Calculated properties

Calculations on gaseous AlCl(OH)2 (name: chlorodihydroxoaluminium) with r²SCAN-D4//ωB97X-D3(BJ) (remark: not checked against measurements) yield a vertical ionization energy of 11.13 eV, an adiabatic ionization energy of 10.76 eV, an adiabatic electron affinity of 0.57 eV and an anion vertical detachment energy of 1.87 eV.
Calculations on gaseous CuF(vtms) (name: fluoro(vinyltrimethylsilane)copper) with r²SCAN-D4//ωB97X-D3(BJ) (remark: not checked against measurements; the double hybrid and the other functionals disagree) yield a vertical ionization energy of 9.06 eV and an adiabatic ionization energy (the cation is rearranged) of 8.58 eV.
With B2GP-PLYP-D3(BJ)//ωB97X-D3(BJ), we obtain for gaseous AlCl2(NMe2) (name: dichloro(dimethylamido)aluminium) a vertical ionization energy of 8.89 eV.
Calculations on gaseous WHF3 (name: trifluorohydridotungsten) with B2GP-PLYP-D3(BJ)//ωB97X-D3(BJ) (remark: not checked against measurements) yield a vertical ionization energy of 9.00 eV, an adiabatic ionization energy of 8.59 eV and a vertical electron affinity of 0.20 eV.
With PBE0-D3(BJ)//ωB97X-D3(BJ), we obtain for gaseous MnF4 (name: manganese tetrafluoride) (remark: not checked against measurements; the double hybrid and the other functionals disagree) a vertical ionization energy of 12.78 eV.
With r²SCAN-D4//ωB97X-D3(BJ), we obtain for gaseous VO2Cl (name: chlorodioxovanadium) (remark: not checked against measurements; the double hybrid and the other functionals disagree) a vertical ionization energy of 11.24 eV, an adiabatic ionization energy of 10.87 eV and an anion vertical detachment energy of 3.09 eV.
Calculations on gaseous Sn(OH) (name: hydroxotin) with B2GP-PLYP-D3(BJ)//ωB97X-D3(BJ) (remark: not checked against measurements) yield a vertical ionization energy of 6.83 eV, an adiabatic ionization energy of 6.66 eV, a vertical electron affinity of 0.69 eV, an adiabatic electron affinity of 0.79 eV and an anion vertical detachment energy of 0.85 eV.
With PBE0-D3(BJ)//ωB97X-D3(BJ), we obtain for gaseous HfCp2Me2 (name: bis(cyclopentadienyl)dimethylhafnium) (remark: not checked against measurements) a vertical ionization energy of 8.24 eV and an adiabatic ionization energy of 7.69 eV.
Calculations on gaseous SO2Br2 (name: dibromodioxosulfur) with B2GP-PLYP-D3(BJ)//ωB97X-D3(BJ) (remark: not checked against measurements) yield a vertical ionization energy of 11.23 eV, an adiabatic ionization energy of 10.91 eV, a vertical electron affinity of 1.65 eV, an adiabatic electron affinity of 3.18 eV and an anion vertical detachment energy of 4.22 eV.
Calculations on gaseous GeCl2(NEtMe) (name: dichloro(ethylmethylamido)germanium) with PBE0-D3(BJ)//ωB97X-D3(BJ) (remark: not checked against measurements) yield a vertical ionization energy of 8.08 eV, a vertical electron affinity of 2.01 eV, an adiabatic electron affinity of 2.88 eV and an anion vertical detachment energy of 3.61 eV.
With r²SCAN-D4//ωB97X-D3(BJ), we obtain for gaseous In(OMe)3 (name: trimethoxoindium) (remark: not checked against measurements) a vertical ionization energy of 8.93 eV, an adiabatic ionization energy of 8.68 eV, a vertical electron affinity of 0.45 eV, an adiabatic electron affinity of 1.66 eV and an anion vertical detachment energy of 2.56 eV.
With r²SCAN-D4//ωB97X-D3(BJ), we obtain for gaseous MoCl4(NEt2) (name: tetrachloro(diethylamido)molybdenum) (remark: not checked against measurements) a vertical ionization energy of 7.86 eV, a vertical electron affinity of 2.47 eV, an adiabatic electron affinity of 3.27 eV and an anion vertical detachment energy of 3.36 eV.
With ωB97M-V//ωB97X-D3(BJ), we obtain for gaseous ZnCl(dmp) (name: chloro(3-dimethylaminopropyl)zinc) (remark: not checked against measurements) a vertical ionization energy of 8.77 eV and an adiabatic ionization energy of 7.97 eV.
Calculations on gaseous Al(EtCp)Me2 (name: (ethylcyclopentadienyl)dimethylaluminium) with B2GP-PLYP-D3(BJ)//ωB97X-D3(BJ) (remark: not checked against measurements) yield a vertical ionization energy of 7.91 eV and an adiabatic ionization energy of 7.62 eV.
With ωB97M-V//ωB97X-D3(BJ), we obtain for gaseous MnBr(CO)5 (name: bromopentacarbonylmanganese) (remark: not checked against measurements; the double hybrid and the other functionals disagree) a vertical ionization energy of 8.68 eV and a vertical electron affinity of 0.37 eV.
Calculations on gaseous CFBr2I (name: dibromofluoroiodomethane) with ωB97M-V//ωB97X-D3(BJ) yield a vertical ionization energy of 9.82 eV and an adiabatic ionization energy of 9.68 eV.
Calculations on gaseous GaMe2(StBu) (name: (tert-butanethiolato)dimethylgallium) with r²SCAN-D4//ωB97X-D3(BJ) (remark: not checked against measurements) yield a vertical ionization energy of 8.48 eV, an adiabatic ionization energy of 7.92 eV, an adiabatic electron affinity of 0.29 eV and an anion vertical detachment energy of 1.30 eV.
With ωB97M-V//ωB97X-D3(BJ), we obtain for gaseous V(O)H2 (name: dihydridooxovanadium) (remark: not checked against measurements; unsure, as CCSD(T) disagrees) a vertical ionization energy of 9.52 eV.
With ωB97M-V//ωB97X-D3(BJ), we obtain for gaseous SnMe(OH)3 (name: trihydroxo(methyl)tin) (remark: not checked against measurements) a vertical ionization energy of 10.82 eV, an adiabatic ionization energy of 9.98 eV, an adiabatic electron affinity of 0.44 eV and an anion vertical detachment energy of 2.05 eV.
Calculations on gaseous GeHBr (name: bromogermylene) with B2GP-PLYP-D3(BJ)//ωB97X-D3(BJ) yield a vertical ionization energy of 9.37 eV.
With ωB97M-V//ωB97X-D3(BJ), we obtain for gaseous InCl(NH3) (name: amminechloroindium) (remark: not checked against measurements) a vertical ionization energy of 8.64 eV, an adiabatic ionization energy of 8.13 eV, an adiabatic electron affinity (the anion is in loosely held pieces) of 0.19 eV and an anion vertical detachment energy (the anion is in loosely held pieces) of 0.66 eV.
Calculations on gaseous MoCl5 (name: molybdenum pentachloride) with B2GP-PLYP-D3(BJ)//ωB97X-D3(BJ) (remark: not checked against measurements) yield a vertical ionization energy of 8.86 eV, an adiabatic ionization energy of 8.88 eV, a vertical electron affinity of 3.60 eV, an adiabatic electron affinity of 3.98 eV and an anion vertical detachment energy of 4.07 eV.
With PBE0-D3(BJ)//ωB97X-D3(BJ), we obtain for gaseous InCl2(OEt) (name: dichloro(ethoxo)indium) (remark: not checked against measurements) a vertical ionization energy of 10.07 eV, a vertical electron affinity of 0.83 eV, an adiabatic electron affinity of 2.11 eV and an anion vertical detachment energy of 3.21 eV.
With PBE0-D3(BJ)//ωB97X-D3(BJ), we obtain for gaseous MoS2 (name: molybdenum disulfide) (remark: not checked against measurements) a vertical ionization energy of 8.25 eV, an adiabatic ionization energy of 8.15 eV, a vertical electron affinity of 2.25 eV, an adiabatic electron affinity of 2.61 eV and an anion vertical detachment energy of 2.97 eV.